| compound | system | functional | remark | result |
|---|---|---|---|---|
| substrate-free HfO2 film 8 cation layers thick, cut parallel to the (110) plane of the monoclinic P21/c crystal | with 3 HCl taken up on each face per 38 Å² cell | one-shot HSE06 on r2SCAN+rVV10 orbitals and geometries | not checked against measurements; some molecules are loosely bound and turn easily; sensitive to the arrangement of H; the k-mesh can miss a band edge | ionisation energy on the higher-vacuum-level side 8.58 eV; E_vac − E_VBM at the surface with the lower E_vac 8.54 eV; electron affinity χ on the side with the higher vacuum level 3.63 eV; lower-vacuum-level-side electron affinity 3.59 eV; calculated band-gap energy (counting any surface states) 5.0 eV |
| substrate-free Hf0.5Zr0.5O2 film 6 cation layers thick, cut parallel to the (001) plane of the monoclinic P21/c crystal | Hf and Zr in alternate planes, at +3% biaxial strain, bare | HSE06 on r2SCAN+rVV10 geometries | this method missed its lab check; the k-mesh can miss a band edge | IP (bulk VBM, average of both sides) 8.17 eV |